Computed values

* SiICH₂CHCH₂(a) → SiCH₂CHCH₂(a) + I(a) on NiSi(111)-Ni/Si: harmonic transition-state theory on optB88-vdW//rev-vdW-DF2 (remark: the same calculation in rev-vdW-DF2 missed its lab check on barriers; the surface itself rearranges; the saddle has no imaginary mode on a rigid slab) log10 of the forward rate constant in s⁻¹ (200 °C) 11.9, log10 of the forward rate constant in s⁻¹ (300 °C) 12.0, log10 of the forward rate constant in s⁻¹ (400 °C) 12.1
* amorphous SiO2 with 4.1 OH per nm², WF6 adsorbed on a full inhibitor layer of bis(dimethylamino)dimethylsilane (bound by SiMe2(NMe2)2 + H* → SiC4H12N* + C2H7N; 2.1 per nm²), 1.45 nm² cell: optB88-vdW//r²SCAN+rVV10 (remark: not checked against measurements; one patch of a glass that a learned potential made; the slab has a lower form) molecular adsorption energy (negative if bound) -0.57 eV